Calculated properties

Formula	Case	Theory	Remark	Segregation energy from a substitutional site in bulk Mo (negative if bound) [eV]
sulfur at the Σ19 (116)[1-10] symmetric tilt boundary of body-centered cubic Mo	on the Mo site under the strongest compression, 1 solute/0.61 nm²	DFT-r2SCAN	this method missed its lab check	-2.82